Within GGA-PBE, rhombohedral lead tin sulfide (PbSnS₂) (space group R-3m, No. 166) is found to have a wavenumber of the lowest-lying optical phonon at the Brillouin zone centre (negative if imaginary) of -38.93 1/cm.
Within PET-OMat-S (machine-learned potential), cubic tin nitride (Sn₃N₄) (space group I-43d, No. 220) is found to have a V/N of 15.3 Å^3/atom.